Q: What does GGA-PBEsol give for BaSrTl2I6 (space group R3) (+3% uniaxial strain along [0001])?
A: The onset energy of strong light absorption (abs. coeff. 10/μm) is 3.602 eV, the reflectivity at 589 nm is 15.40 %, the n at 589 nm is 2.292, the Im(ñ) at 589 nm is 0.000, the n at 193 nm is 1.377 and the Im(ñ) at 193 nm is 1.399.

Task: estimate the GGA-PBEsol result for GaB4N3P2 (space group R3m).
Answer: onset energy of strong light absorption (abs. coeff. 10/μm) 3.924 eV, reflectivity at 589 nm 23.85 %, n at 589 nm 2.908, Im(ñ) at 589 nm 0.053, n at 193 nm 3.468 and Im(ñ) at 193 nm 1.754

Task: estimate the HSE result for BaZrSnO5 (space group #15).
Answer: onset energy of strong light absorption (abs. coeff. 10/μm) 5.289 eV, reflectivity at 589 nm 9.860 %, n at 589 nm 1.915, Im(ñ) at 589 nm 0.000, n at 193 nm 2.510 and Im(ñ) at 193 nm 0.454

Q: What does r²SCAN give for Cu2BiScSe4 (space group Amm2)?
A: The onset energy of strong light absorption (abs. coeff. 10/μm) is 1.440 eV, the reflectivity at 589 nm is 37.35 %, the n at 589 nm is 3.637, the Im(ñ) at 589 nm is 1.312, the n at 193 nm is 1.559 and the Im(ñ) at 193 nm is 1.579.